compound & observed & functional & a-axis lattice thermal conductivity at 300 K (BTE, HSE06) [W m-1 K-1] & b-axis lattice thermal conductivity at 300 K (HSE06, phonon BTE) [W m-1 K-1] & phonon thermal conductivity along c at 300 K from Boltzmann transport calculations with the HSE06 hybrid functional [W m-1 K-1] & κ-weighted median phonon MFP (HSE06, BTE, 300 K) [nm] & HSE06-BTE average κ_lat at 300 K with no isotope scattering [W m-1 K-1] & proportion of heat-carrying phonon scattering due to 4-phonon interactions at 300 K (Peierls-Boltzmann equation, HSE06 hybrid functional) [%] \\
\hline
orthorhombic-II HfO2 & HfO2 (monoclinic, P21/c): thermal conductivity 1.14 W/(m K); HfO2 (phase not stated): thermal conductivity 1.14 W/(m K) (298 to 698 K) & HSE06 hybrid DFT & 7.36 & 8.20 & 5.73 & 9.8 & 7.12 & 9.4 \\